Task: estimate the HSE result for the Bi_Si-N_Si associate in silicon.
Answer: pair binding energy for Bi_Si^+1 + N_Si^-1 ⇌ (Bi_Si–N_Si)^0 (isolated defects minus complex) 1.76 eV